Simulation summary

Q: What does HISS give for an O vacancy holding one H in amorphous In-Ga-Mg oxide (In:Ga:Mg = 1:1:1) (mean over sites) (remark: a learned potential made the glass; not checked against measurements; leaves out levels buried in the valence band, so may be too shallow; some of its traps are shallow in r2SCAN, and may ionise in a larger cell)?
A: The filled Kohn-Sham defect level relative to the conduction band minimum (charge -1) is -1.64 eV.

Task: estimate the DFT (PBEsol) result for a single Mn adatom on Ru(0001) under 3% of biaxial tension (remark: not checked against measurements).
Answer: hopping diffusion barrier in the easiest direction 0.263 eV